First-principles data

Hf2Se3Te (P2/m), neutral O interstitial, 24-atom cell, from the pure elements; r2SCAN+D3(BJ) (remark: doubtful); formation enthalpy -2.1 eV
ScPdP(101̄0) slab (P6̄2m), 11.3 Å thick; r2SCAN+SOC (remark: doubtful: it includes the strain energy of another functional's geometry); surface energy per unit area 1.8 J/m²
SrAsF (Cmcm); MS1; density of states N(E) averaged over approximately EF ± 0.4 eV 0.157 states/eV per atom
BaZnSe2 (P42/m), Ga substituting for Zn, 1 in 8; HSE06; energy of substitution 1.6 eV
AgCd₂InS₄ (I4̄2m), substitutional Pb impurity at the In site (Pb_In), 1-in-5 replacement; r2SCAN+rVV10; energy of substitution 1.7 eV
tetragonal zircon bismuth vanadate, substitutional Br impurity at the O site (Br_O), 1-in-24 replacement; OFR2; net magnetic moment of the simulation cell (spin only) 1 μ_B; largest local magnetic moment (spin contribution) 0.846 μ_B
6R-tantalum diselenide, substitutional Pb impurity at the Ta site (Pb_Ta) (site 2 of 2), 1-in-8 replacement; r2SCAN+rVV10; a-axis length 3.552 angstrom; lattice parameter c 37.98 angstrom; average distance from the dopant site to its 6 nearest neighbors 2.834 angstrom; relative variation of the volume per atom 4.737 %
iron(II) fluoride (C2/m); r2SCAN (remark: not the ground state); net magnetization 1.3 μ_B/atom; vs measured: FeF2 (amorphous): saturation moment per atom 1.3 μB (film, approximate; saturated at high field, below 21 K, magnetization)
Ga₃Al₄P₃Sb₄ (Cm); TASK; theoretical largest gap near EF 1.343 eV; theoretical occupied-unoccupied gap 1.343 eV
CdHgSeTe (R3m); HSE06; theoretical occupied-unoccupied gap 0.191 eV
Mg2Zn3S5 (I-4m2), (100) surface, 5.8 Å film; GAM (remark: doubtful: it includes the strain energy of another functional's geometry); surface energy per unit area 0.5 J/m²
Hf3Zr3GaBi2 (P-62m); r2SCAN; density of states N(E) averaged over approximately EF ± 0.4 eV 0.390 states/eV per atom
YSc₂N₃ (Cmcm), substitutional As impurity at the N site (As_N) (next to 2 Sc and 3 Y), 1-in-18 replacement; RS-DDH; theoretical largest gap near EF 2.171 eV; theoretical occupied-unoccupied gap 2.171 eV
Ti3Pd2 (P4/mmm); PBEsol+DMFT; maximum long-time d-shell magnetic moment in the paramagnetic phase 0.340 μ_B; maximum instantaneous local moment of a d shell 1.691 μ_B; effective mass enhancement 1.275
ilmenite-type LiNbO3 (R-3), Bi substituting for Nb, 1 in 8; r2SCAN0; theoretical largest gap near EF 5.327 eV; theoretical occupied-unoccupied gap 5.327 eV; vs measured: undoped LiNbO3 (trigonal, R3c): band gap 4.0 eV
Pd₃Sn (I4/mmm); r2SCAN+SOC; density of states N(E) averaged over approximately EF ± 0.4 eV 0.369 states/eV per atom